DFT results

HSE06 predicts that Cd<sub>2</sub>SnSiAs<sub>4</sub> (I-42m, #121) has a ΔE<sub>f</sub> of -0.16 eV/atom.

HSE06 gives LaNi3ZnAl (P2/m) a ΔE<sub>f</sub> of -0.42 eV/atom.

optB88-vdW gives LaPdAg2 (R3m) a ΔE<sub>f</sub> of -0.42 eV/atom.

Experimentally, NbCr2 (Fd-3m) has a formation enthalpy of -5 kcal/mol, or -0.0723 eV/atom (298 K). PBEsol gives C15 NbCr<sub>2</sub> (Fd-3m, #227) a ΔE<sub>f</sub> of -0.03 eV/atom.

HSE06 gives NbAu<sub>6</sub>Ga (P4/mmm, #123) (remark: doubtful: it includes the strain energy of another functional's geometry) a ΔE<sub>f</sub> of 0.08 eV/atom.

r2SCAN gives BaSr<sub>3</sub>Sn<sub>2</sub>Te<sub>6</sub> (Cm, #8) a ΔE<sub>f</sub> of -1.42 eV/atom.

PBEsol predicts that SrLi<sub>2</sub>SiTe<sub>4</sub> (I222, #23) has a ΔE<sub>f</sub> of -0.84 eV/atom.

HSE06 gives AuGaSe<sub>2</sub> (P4<sub>2</sub>/m, #84) a ΔE<sub>f</sub> of -0.50 eV/atom.